Simulation summary

Calculations on NbGaSr2O6 [P4/mmm] with PBEsol yield a crystal density of 5.813 g/cm³, a mean distance to the closest neighbouring atom of 2.096 Å, a unit-cell edge length a of 3.951 Å, a c-axis lattice parameter of 7.940 Å and a mean Ga-site bond distance (CN = 6) of 1.993 Å.
With r2SCAN, we obtain for monoclinic K2TeCl6 a crystal density of 2.591 g/cm³, a mean distance to the closest neighbouring atom of 2.692 Å, a unit-cell edge length a of 7.073 Å, a b-axis lattice constant of 7.577 Å, a c-axis lattice parameter of 12.14 Å and a conventional-cell β of 124.5 degrees. In the lab, K2TeCl6 (phase not stated) shows a density of 2.645 g/cm³.
With PBE, we obtain for AlAg2Co2P [P3m1] a crystal density of 7.395 g/cm³, a mean distance to the closest neighbouring atom of 2.354 Å, a unit-cell edge length a of 3.948 Å, a c-axis lattice parameter of 6.514 Å and a mean P-site bond distance (CN = 4) of 2.257 Å.
Calculations on w-BN [P63mc] with PBEsol yield a crystal density of 3.507 g/cm³, a mean distance to the closest neighbouring atom of 1.559 Å, a unit-cell edge length a of 2.541 Å, a c-axis lattice parameter of 4.203 Å and a mean B-site bond distance (CN = 4) of 1.563 Å. In the lab, it shows a density of 3.48 g/cm³ (wurtzite, 300 K) and a = 2.55, c = 4.215 Å (wurtzite (B4), X-ray powder diffraction).
Calculations on AgAuCsCl3 [Ama2] with PBE yield a crystal density of 4.307 g/cm³, a mean distance to the closest neighbouring atom of 2.662 Å, a unit-cell edge length a of 6.223 Å, a b-axis lattice constant of 14.36 Å, a c-axis lattice parameter of 9.392 Å and a mean Ag-site bond distance (CN = 2) of 2.549 Å.
With PBEsol, we obtain for FeTiSr2O6 [P4/mmm] a crystal density of 5.537 g/cm³, a mean distance to the closest neighbouring atom of 2.053 Å, a unit-cell edge length a of 5.379 Å, a c-axis lattice parameter of 3.886 Å and a mean Ti-site bond distance (CN = 6) of 1.940 Å.
Calculations on ZrW3Se8 [Pmm2] with PBE+D3(BJ) yield a crystal density of 8.488 g/cm³, a mean distance to the closest neighbouring atom of 2.558 Å, a unit-cell edge length a of 3.353 Å, a b-axis lattice constant of 12.71 Å, a c-axis lattice parameter of 5.851 Å and a mean Zr-site bond distance (CN = 6) of 2.644 Å.
Calculations on rhombohedral GaLaO3 with PBEsol yield a crystal density of 7.282 g/cm³, a mean distance to the closest neighbouring atom of 2.060 Å, a unit-cell edge length a of 5.526 Å, a c-axis lattice parameter of 13.28 Å and a mean Ga-site bond distance (CN = 6) of 1.975 Å. As measured, it has a = 5.543, c = 13.437 Å (trigonal). As measured, GaLaO3 (perovskite, Pnma) has a density of 7.208 g/cm³ (from unit-cell volume).